Calculated properties

Formula & Symmetry & System & Functional & Result \\
\hline
SnSiO$_4$ & #113 & fixed SnGeO$_4$ cell & PET-MAD-S 1.6+D3(BJ) (machine-learned potential) & shear modulus (Hill average) 113.8 GPa; Young's modulus (Hill average) 273.0 GPa; elastic constant C11 219.8 GPa; elastic constant C12 65.26 GPa; elastic constant C13 113.6 GPa; elastic constant C33 440.3 GPa \\
CuNi$_2$Co$_2$ & #160 & -0.75% biaxial strain parallel to (0001) & DFT (PBEsol) & magnetic moment 0.8 μB/atom \\